Within HSEsol, CaInAl (space group P-62m) is found to have a calculated band gap of 0.00 eV.
ZrCu₅P (space group P4/mmm, tetragonal) (using the ZrIr₅P cell parameters) was studied in GGA-PBEsol, where its calculated band gap equals 0.00 eV.
Within LDA, MnCu5 (space group Cmmm) is found to have a net magnetic moment μ of 0.63 μ_B/atom.
K₂Li₄PSb (space group Pmm2, orthorhombic) was studied in PBEsol+D4, where its hole effective mass (harmonic mean over directions) equals 0.380 m0, its Voigt–Reuss–Hill shear modulus equals 13.23 GPa, its Hill-averaged Young's modulus equals 32.82 GPa, its ν_H equals 0.240 and its longitudinal sound speed in the polycrystalline material equals 4.121 km s⁻¹.